Computed values

As measured, Ca2SnS4 (orthorhombic, Pnma) has a density of 2.9256 g/cm³ (calculated from X-ray cell). r²SCAN+rVV10 predicts that Ca2SnS4 [I-42d] has a ρ<sub>calc</sub> of 2.91 g/cc, a formation energy ΔE<sub>cp</sub> relative to the most competing phases of 64 meV/atom and a cohesive energy of 4.47 eV/atom.
r2SCAN meta-GGA gives Na1 O5 P1 Ru1 [#15] a ρ<sub>calc</sub> of 4.36 g/cc and a cohesive energy of 5.07 eV/atom.
r²SCAN+rVV10 predicts that CsPbAsSe3 [P213] has a ρ<sub>calc</sub> of 4.87 g/cc, a formation energy ΔE<sub>cp</sub> relative to the most competing phases of 50 meV/atom and a cohesive energy of 3.18 eV/atom.
r2SCAN meta-GGA predicts that As3 Au5 Ca1 Ni1 [#1] has a ρ<sub>calc</sub> of 11.49 g/cc, a formation energy ΔE<sub>cp</sub> relative to the most competing phases of 125 meV/atom, a cohesive energy of 3.50 eV/atom and a DOS(E<sub>F</sub>) of 0.31 per eV per atom.